First-principles data

Calculations on Cs (Fm-3m) with DFT (r2SCAN) yield a unit-cell edge length a of 7.923 Å. Calculations on polar orthorhombic (Pca21) Hf0.25Zr0.75O2 with uncompensated vacancies on 3.12% of the O sites (stress-free, one quasi-random Zr24Hf8O62 cell) with hybrid DFT (HSE06) (remark: not checked against measurements) yield a cell parameter a of 5.259 Å, a b-axis length of 5.053 Å and a c-axis lattice parameter of 5.062 Å. Calculations on NaCl-type MgO with 4 Be substituted for Mg per 16 formula units (one quasi-random cell, (111) film clamped to the lattice of NbN, space group P1, pseudocubic axes a ≤ b ≤ c) with DFT (LDA) (remark: not checked against measurements; the rock-salt cell is probably only metastable; the rock-salt cell is far from its ideal form; for one orientation of the dopants) yield a lattice parameter along the a axis of 4.226 Å, a cell length b of 4.228 Å, a c-axis lattice constant of 4.426 Å, a cell volume per formula unit of 19.67 Å3 and a maximum angular distortion of the unit cell from 90° of 5.2 °. With DFT (LDA), we obtain for the 8-formula-unit anatase TiO$_{2}$ cell containing 1 Pb_Ti and 1 oxygen vacancy (V_O) (most stable of the configurations considered, cell and ions relaxed without stress, Cm (No. 8), a ≤ b along the ideal anatase axes) (remark: not checked against measurements; the anatase cell is partly reconstructed) a lattice parameter along the a axis of 3.591 Å, a cell length b of 3.784 Å, a c-axis lattice constant of 10.500 Å, a cell volume per formula unit of 35.26 Å3 and a maximum angular distortion of the unit cell from 90° of 8.6 °.